| Crystal | Symmetry | Theory | Result |
|---|---|---|---|
| Ca2Ir2Si2B | C2/m | r²SCAN | Vzz at the B nucleus -2.62 ×10²¹ V/m²; ηQ(B) 0.29; magnitude of CQ(B) 2.57 MHz; highest B NQR frequency 1.30 MHz |
| Cs2Hg2ThI6 | C2/m | r2SCAN+rVV10 | Vzz at the Cs nucleus -3.07 ×10²¹ V/m²; ηQ(Cs) 0.49; magnitude of CQ(Cs) 0.255 MHz; highest Cs NQR frequency 0.053 MHz; Vzz at the Th nucleus 9.36 ×10²¹ V/m²; ηQ(Th) 0.72 |